First-principles data

Crystal & Symmetry & Method & Energy of formation [eV/atom] \\
\hline
trigonal TlAgHfCl$_{6}$ & P-31c, trigonal & r2SCAN+rVV10 & -1.63 \\
Cu2ZnSiSe3S & Cm & r²SCAN & -0.53 \\
rhombohedral RbPrSe$_{2}$ & R-3m, rhombohedral & r2SCAN+rVV10 & -2.02 \\
rhombohedral Na$_{3}$MoO$_{3}$F$_{3}$ & R3, rhombohedral & r²SCAN & -2.64 \\